DFT results

- FeGa₂Ni₅ (space group I4/mmm): PET-OMat-S (machine-learned potential) elastic Debye temperature 407.0 K
- GaGeO3 (space group P-31m): DFT-r2SCAN energy of formation -1.82 eV per atom